Compound; Symmetry; System; Functional; Density of electronic states g(E) within roughly 0.4 eV on either side of the Fermi level [states/eV per atom]
ZrTi3Mn2; P4/mmm; -; AM05; 1.233
BaSrZn2SiSn; P3m1; -; optB88-vdW; 0.321
platinum cobalt oxide (PtCoO2); R-3m; Co-site Li, 1 of 7 replaced; PBEsol; 0.576
Ta5Nb3C8; P4/mmm; -; HSE06; 0.279
intermetallic NbNiSn; P6_3/mmc; Sn-site Zn, 1 of 12 replaced; r2SCAN; 0.743
lanthanum ruthenium iridium phosphide (LaRuIrP2); P4/nmm; neutral H interstitial defect, 30 atoms/cell; optB88-vdW; 0.361
Hf2ZrNbS8; P3m1; -; TM; 0.226
titanium tin niobium sulfide (TiSn3NbS10); P3m1; neutral vacant S site (site 1 of 10), 45 atoms/cell; HSEsol; 0.164